Simulation summary

- indium gallium aluminum nitride In<sub>3</sub>Ga<sub>2</sub>AlN<sub>6</sub> (#25): GGA-PBEsol (remark: without LO-TO splitting) highest zone-center phonon 687 cm-1
- tin manganese oxide Sn<sub>2</sub>MnO<sub>4</sub> (#135): CHGNet 0.3.0 (machine-learned potential) (remark: not the ground state; without LO-TO splitting) highest zone-center phonon 449 cm-1